First-principles data

| Compound | Space group | System | Theory | Remark | Total magnetic moment per cell [Bohr magnetons] | Highest spin moment of any atom [Bohr magnetons] |
|---|---|---|---|---|---|---|
| WMoSSe$_3$ | Pmm2, No. 25 | Sb atom occupying a S lattice site, 1 out of 8 | mBEEF | doubtful | 0.251 | 0.060 |